Simulation summary

r²SCAN+SOC run on rhombohedral PdPt₃Se₈ (space group R3̄), +0.8% biaxial strain in the (0001) plane finished: calculated Eg = 0.0 eV
evGW0@PBEsol run on tetragonal Ba₂GaNbO₆ (space group P4/mmm), -2.4% uniaxial strain along [100] finished: calculated Eg = 2.8 eV